Calculated properties

cubic Ag4InSc (space group F-43m, #216); r²SCAN; real part of the relative permittivity at 633 nm -16; Im(ε) at 633 nm 23
Ca3Ni2Cu2P4 (space group P-3m1); r²SCAN; real part of the relative permittivity at 633 nm 0.29; Im(ε) at 633 nm 11
monoclinic Ba2Bi2Pd (space group C2/m, #12); r²SCAN+rVV10; mean atoms-in-molecules (AIM) basin volume for Ba 30.0 Å^3; mean atoms-in-molecules (AIM) basin volume for Pd 26.8 Å^3; mean atoms-in-molecules (AIM) basin volume for Bi 40.2 Å^3
rhombohedral Al2Cu3Mg2 (space group R-3m, #166); r²SCAN (remark: metallic, and in good metals electrons carry most of the heat); bulk-to-shear modulus ratio 1.77; longitudinal wave velocity 5.76 km s⁻¹; vt 3.27 km s⁻¹; average sound speed v_avg 3.63 km s⁻¹; TD 433 K; κL,min 1.1 W m-1 K-1
tetragonal CuNi9Sb2 (space group P4/mmm, #123); r²SCAN; electronic density of states N(EF) with SO coupling 0.40 per eV per atom
ZrNiAl-type PdSnYb; r²SCAN; electronic density of states N(EF) with SO coupling 2.15 per eV per atom
orthorhombic CuGa2Mg3 (space group Ibam, #72); r²SCAN; colour parameter L* 88; a* -3; CIE 1976 b* coordinate -3; C* 5
hexagonal GeMg4Rh2Sn (space group P-6m2, #187); r²SCAN; average net Bader charge per Mg atom 1.52 e; average net Bader charge per Rh atom -2.53 e; average net Bader charge per Sn atom -0.38 e; average net Bader charge per Ge atom -0.64 e
orthorhombic C2LaRh (space group Amm2, #38); r²SCAN; orbital-resolved DOS at EF for La 5d (eV⁻¹ per La atom) 0.14; orbital-resolved DOS at EF for La 4f (eV⁻¹ per La atom) 0.041; orbital-resolved DOS at EF for Rh 4d (eV⁻¹ per Rh atom) 0.20; orbital-resolved DOS at EF for C 2p (eV⁻¹ per C atom) 0.077
orthorhombic AuLa4Te3 (space group Cmmm, #65); r²SCAN+rVV10; bulk modulus B 59 GPa
monoclinic RhS3Sn (space group P21/m, #11); r²SCAN+rVV10; unscreened free-electron (Drude) plasma energy 1.80 eV; minimum Drude plasma frequency over polarization directions 1.42 eV; lowest plasmon excitation energy 19.80 eV; interband threshold energy Eib 0.30 eV; fraction of incident sunlight absorbed by an opaque specimen 57 %; visible transmittance T_vis at a film thickness of 10 nm 33 %
tetragonal AlCu2InS4 (space group I-4, #82); r²SCAN; me* 0.22 m_e
orthorhombic Au2Ba2Sn3 (space group Cmcm, #63); r²SCAN; interband part of Im ε(ω) at a photon energy of 0.5 eV 26; interband part of Im ε(ω) at a photon energy of 0.75 eV 25; interband part of Im ε(ω) at a photon energy of 1 eV 17; interband part of Im ε(ω) at a photon energy of 1.25 eV 21; interband part of Im ε(ω) at a photon energy of 1.5 eV 22; interband part of Im ε(ω) at a photon energy of 2 eV 19
KYHP3O10 (space group P-1); r²SCAN; principal EFG component Vzz at the H site 2.28 ×10²¹ V/m²; EFG asymmetry parameter η at the H site 0.14; H NQCC (absolute value) 0.157 MHz; max. NQR freq. (H) 0.123 MHz
rhombohedral CdGa4Sb4Se (space group R3m, #160); r²SCAN+rVV10; m*_DOS (electrons) 0.042 m_e; effective density of states in the conduction band at 300 K 2.2e+17 cm^-3; energy offset of the second conduction band from the first 0.20 eV; effective mass (holes) 0.40 m_e; density-of-states mass md* for holes 0.90 m_e; VB effective density of states at 300 K 2.2e+19 cm^-3
Li2NpZr2S6 (space group C2/m); r²SCAN; principal EFG component Vzz at the Li site 0.03 ×10²¹ V/m²; principal EFG component Vzz at the Zr site -1.32 ×10²¹ V/m²; EFG asymmetry parameter η at the Zr site 0.99; Zr NQCC (absolute value) 5.61 MHz; max. NQR freq. (Zr) 1.49 MHz
monoclinic Ba2Ga2Pd3 (space group C2/m, #12); r²SCAN; closest Pd–Ga contact distance 2.51 Å; closest Ba–Pd contact distance 3.27 Å
rhombohedral NY2 (space group R-3m, #166); r²SCAN+rVV10; interband part of Im ε(ω) at a photon energy of 0.5 eV 23; interband part of Im ε(ω) at a photon energy of 0.75 eV 29; interband part of Im ε(ω) at a photon energy of 1 eV 18; interband part of Im ε(ω) at a photon energy of 1.25 eV 14; interband part of Im ε(ω) at a photon energy of 1.5 eV 13; interband part of Im ε(ω) at a photon energy of 2 eV 7.5
tetragonal DyNi10Si2 (space group P4/nmm, #129); r²SCAN; optical absorption per unit volume of a small spherical particle in water between 400 and 700 nm 15 μm²/μm³; optical absorption per unit volume of a small spherical particle in water between 700 and 1350 nm 4.4 μm²/μm³
monoclinic CrHfTe4 (space group P2/m, #10); r²SCAN+rVV10; cell volume per atom 28.5 Å³ per atom
tetragonal Ge2Rh2Y (space group I4/mmm, #139); r²SCAN; elastic constant C11 226 GPa; elastic constant C12 110 GPa; elastic constant C13 102 GPa; elastic constant C33 228 GPa; elastic constant C44 71.1 GPa; elastic constant C66 99.9 GPa
hexagonal FeGa2Nb6 (space group P-62m, #189); r²SCAN; closest Nb–Fe contact distance 2.47 Å; closest Nb–Ga contact distance 2.74 Å
YbCuW2O8 (space group P2/c); r²SCAN; D_calc 8.36 g/cm3
hexagonal MoNbSe4 (space group P-6m2, #187); r²SCAN+rVV10; maximum spin moment within an atomic sphere 0.47 Bohr magnetons
Nb3InB2 (space group P63/mmc); r²SCAN; average interband ε₂ between 800 and 2500 nm 29
PbCe2Br8 (space group C2/m); r²SCAN+rVV10 shifted to the HSE06 gap; refractive index at 41° from [001] at a wavelength of 589 nm 1.88; n(589 nm) at 4° from the b axis 1.99; index of refraction at 41° to the a-axis for a wavelength of 589 nm 2.00
orthorhombic Am3N4Y (space group Cmmm, #65); r²SCAN; saturation magnetization 1.71 T; spin polarization ratio at the Fermi level 100 %
UHO (space group F-43m); r²SCAN; saturation magnetization 0.86 T; spin polarization ratio at the Fermi level 100 %
TmAu3Al7 (space group R-3c); r²SCAN; interband part of Im ε(ω) at a photon energy of 3 eV 22; interband part of Im ε(ω) at a photon energy of 5 eV 6.9
tetragonal P2S8Zn3 (space group P-4n2, #118); r²SCAN shifted to the HSE06 gap; static index of refraction (electronic only) 2.30; ε∞ 5.31; refractive index at 589 nm 2.40; long-wavelength birefringence 0.039; refractive-index anisotropy at 589 nm 0.035; Abbe number Vd 19
tetragonal Au8Y (space group I4/mmm, #139); r²SCAN; average net Bader charge per Y atom 1.88 e; average net Bader charge per Au atom -0.23 e
triclinic C18H17NO (space group P-1, #2); r²SCAN+rVV10; principal EFG component Vzz at the O site -15.6 ×10²¹ V/m²; EFG asymmetry parameter η at the O site 0.14; O NQCC (absolute value) 9.66 MHz; max. NQR freq. (O) 2.89 MHz; principal EFG component Vzz at the N site -8.87 ×10²¹ V/m²; EFG asymmetry parameter η at the N site 0.12